* RbGaH3 in Imm2: r2SCAN meta-GGA hole mass (along a) 0.75 m_e, hole mass (along c) 26 m_e